Calculated properties

According to r2SCAN+rVV10, Bi3Au2Ba2 (No. 12) has an imaginary part of the interband dielectric function at 0.5 eV of 40, an imaginary part of the interband dielectric function at 0.75 eV of 37, an imaginary part of the interband dielectric function at 1 eV of 29, an imaginary part of the interband dielectric function at 1.25 eV of 28, an imaginary part of the interband dielectric function at 1.5 eV of 28 and an imaginary part of the interband dielectric function at 2 eV of 19.
According to DFT-r2SCAN, CuCa2Ge3 (No. 69) has an imaginary part of the interband dielectric function at 0.5 eV of 16, an imaginary part of the interband dielectric function at 0.75 eV of 19, an imaginary part of the interband dielectric function at 1 eV of 14, an imaginary part of the interband dielectric function at 1.25 eV of 11, an imaginary part of the interband dielectric function at 1.5 eV of 8.7 and an imaginary part of the interband dielectric function at 2 eV of 18.
At the DFT-r2SCAN level, Ag2Pd2Ca3 (No. 65) shows an imaginary part of the interband dielectric function at 0.5 eV of 39, an imaginary part of the interband dielectric function at 0.75 eV of 17, an imaginary part of the interband dielectric function at 1 eV of 12, an imaginary part of the interband dielectric function at 1.25 eV of 10, an imaginary part of the interband dielectric function at 1.5 eV of 11 and an imaginary part of the interband dielectric function at 2 eV of 8.9.
According to DFT-r2SCAN, InZn2AgSr (No. 44) has an imaginary part of the interband dielectric function at 3 eV of 6.5 and an imaginary part of the interband dielectric function at 5 eV of 4.0.